Computed values

DFT (PBEsol) run on MAX-phase Mo2GaC, Na incorporated on the Mo sublattice, site fraction 1/16 finished: density of states within about 0.4 eV of the Fermi level = 0.541 states/eV per atom
r2SCAN meta-GGA run on NbMoO4 (I-4m2), neutral Mo vacancy, 30-atom cell finished: density of states within about 0.4 eV of the Fermi level = 0.428 states/eV per atom
HSE06 hybrid DFT run on TaPd (P4/nmm), Ca incorporated on the Ta sublattice, site fraction 1/16 finished: density of states within about 0.4 eV of the Fermi level = 0.350 states/eV per atom
mBEEF run on V2ReMoS8 (Pmm2), neutral H interstitial defect, 24 atoms per supercell finished: density of states within about 0.4 eV of the Fermi level = 0.167 states/eV per atom
HSE06 hybrid DFT run on RuNi2Cu (P-6m2), neutral vacant Ru site, 36 atoms per supercell finished: density of states within about 0.4 eV of the Fermi level = 0.645 states/eV per atom
r2SCAN meta-GGA run on Al4HfZr2C6 (R-3m) (remark: doubtful) finished: density of states within about 0.4 eV of the Fermi level = 0.123 states/eV per atom
DFT (PBEsol) run on ZrAgZn2 (Fm-3m), Mg substituting for Zn, 1 in 16 finished: density of states within about 0.4 eV of the Fermi level = 0.424 states/eV per atom
r2SCAN+D3(BJ) run on Ir3Si (I4/mcm), Cd incorporated on the Ir sublattice (12-fold site), 16.7% Cd substitution finished: density of states within about 0.4 eV of the Fermi level = 0.461 states/eV per atom
SG4 run on HfNi2Si2 (I4/mmm), Pd incorporated on the Si sublattice, 5.56% Pd substitution finished: density of states within about 0.4 eV of the Fermi level = 0.582 states/eV per atom
BEEF-vdW run on CaTaGe (P4/nmm), neutral vacant Ta site, 24 atoms per supercell finished: density of states within about 0.4 eV of the Fermi level = 0.698 states/eV per atom
vdW-DF3-opt2 run on TiAl6 (C2/m) finished: density of states within about 0.4 eV of the Fermi level = 0.646 states/eV per atom
r2SCAN+rVV10 run on SrPdRhGe2 (I-4m2) finished: density of states within about 0.4 eV of the Fermi level = 0.573 states/eV per atom